{"formula": "a regular Si-Si bond with added H near the interface of SiO2 on relaxed Si0.5Ge0.5(001)", "case": "0.7 Å into the Si0.5Ge0.5 from interface 2", "xc": "TASK", "remark": "one site in one model; the passivant doesn't stay bonded at the defect; the same calculation in HSE06 missed its lab check", "thermodynamic charge transition level ε(+1/-1) referenced to the Si0.5Ge0.5 valence band maximum [eV]": 0.38}